| crystal | symmetry | case | theory | remark | result |
|---|---|---|---|---|---|
| C14 TaCo2 | - | Ga_Co center (site 2 of 2), dopant: Ga, 12.5% | r2SCAN meta-GGA | - | DOS near E_F (about ±0.4 eV) 1.061 states/eV per atom; spin polarization near the Fermi level -17.51 %; total spin magnetic moment of the cell 12.48 μ_B; highest spin magnetic moment among all atomic sites 1.748 μ_B |
| SrPO3F (strontium monofluorophosphate) | P2_1/c | Va_Sr^0 center, 24-atom supercell, referenced to the pure elements | DFT (PBEsol) | - | defect formation enthalpy ΔH_f 11.12 eV |
| ScTiPd2 (110) surface | P4/mmm | 4.5 Å slab | r2SCAN meta-GGA | - | mean nearest-neighbor separation 2.579 Å; film thickness (nucleus to nucleus) 2.375 Å; minimum interatomic distance 2.520 Å |
| In3GaPSb3 | P1 | Ga_Sb^0 center (next to 4 In), 32-atom simulation cell | HSE06 hybrid DFT | - | computed energy gap between occupied and unoccupied states 0.000 eV |
| AlBNP (11-20) surface | P3m1 | 6.3 Å slab | HSE06 hybrid DFT | - | computed direct gap E_g,dir 2.759 eV |
| Cr5Ir | P4/mmm | Au_Ir center, sublattice concentration 1/4 | r2SCAN meta-GGA | doubtful | DOS near E_F (about ±0.4 eV) 0.562 states/eV per atom; spin polarization near the Fermi level 65.10 %; total spin magnetic moment of the cell 13.68 μ_B; highest spin magnetic moment among all atomic sites 2.840 μ_B |
| HfSc7As4 | I-42m | - | SevenNet-0 (machine-learned potential) | - | highest Γ-point phonon frequency of the simulation cell 224.2 cm^-1; energy of mixing ΔE_mix (reference states: Sc2As and Hf2As, both in space group P4/nmm) -6.334 meV atom⁻¹ |
| Rb2ScInCl6 | R-3 | Va_Rb^0 center, 30-atom simulation cell | DFT (PBEsol) | - | computed widest DOS gap near the Fermi level E_F 1.998 eV; computed energy gap between occupied and unoccupied states 0.130 eV |
| CoNi2Sn4 | C2/m | - | SevenNet-0 (machine-learned potential) | - | E_form -0.21 eV/atom |
| Ru3RhAl4 | P4/mmm | - | r2SCAN+SOC | - | DOS near E_F (about ±0.2 eV) 0.590 states/eV per atom |
| Pt5NiGe4 | Amm2 | Va_Pt^0 center (site 3 of 3), 30-atom simulation cell | HSE06 hybrid DFT | - | DOS near E_F (about ±0.4 eV) 0.302 states/eV per atom |
| Mg4CdHgZn2Se8 | Pm | - | HSE06 hybrid DFT | - | E_form -1.04 eV/atom |